- KLa₂NbO₆ (No. 12), -1% (001) biaxial strain: r2SCAN strain-induced change in total energy 2.026 meV atom⁻¹, average in-plane normal stress (+ tensile, − compressive) -2.092 GPa
- Hg₂SSe₄Zn₃ (No. 160), +3.6% (112̄0) biaxial strain: Stillinger-Weber (force field) strain-induced change in total energy 20.13 meV atom⁻¹, average in-plane normal stress (+ tensile, − compressive) 3.559 GPa